Simulation summary

We ran HSE06 on an O vacancy with added H near the interface of amorphous Al2O3 on amorphous InGaZnO4 (2.0 Å into the amorphous Al2O3 from interface 2) (remark: one site in one model; a lower structure may be missing; the passivant doesn't stay bonded at the defect; a nearby site is lower; a lower state of another sort isn't counted; includes a wider rearrangement of the stack; not checked against measurements) and found that its energy to release H to an interstitial site 5.2 Å into amorphous Al2O3, Fermi level at the VBM of amorphous InGaZnO4 is 0.05 eV, its binding energy (positive if bound) relative to interstitial H 5.2 Å into the amorphous Al2O3, Fermi level at mid-gap of amorphous InGaZnO4 is 0.05 eV and its energy to release H to an interstitial site 5.2 Å into amorphous Al2O3, Fermi level at the CBM of amorphous InGaZnO4 is 0.05 eV.